Computed values

Within r2SCAN, nitrogen substituting for carbon paired with fluorine substituting for carbon (N_C–F_C) in 4H-SiC in P63mc, No. 186 (4H, q = 0, sites: C (4 Si at 1.89 Å) and C (4 Si at 1.88–1.90 Å)) (remark: such values missed their lab check) is found to have an initial-state chemical shift of the carbon 1s binding energy for one atom 4.4 Å from the centre of the defect, referenced to the perfect lattice of -0.13 eV, an initial-state chemical shift of the carbon 1s binding energy for one atom 4.5 Å from the centre of the defect, referenced to the perfect lattice of -0.18 eV and an initial-state chemical shift of the carbon 1s binding energy for one atom 4.6 Å from the centre of the defect, referenced to the perfect lattice of 0.32 eV.

Within r2SCAN, a substitutional nitrogen dopant (N_C) in diamond (C) (net charge -1 e) (remark: such values missed their lab check) is found to have an initial-state chemical shift of the carbon 1s binding energy for one atom 3.1 Å from the centre of the defect, referenced to the perfect lattice of -0.84 eV and an initial-state C 1s BE shift vs. the perfect crystal (avg. of 3 atoms, 4.2 Å from defect center) of -1.12 eV.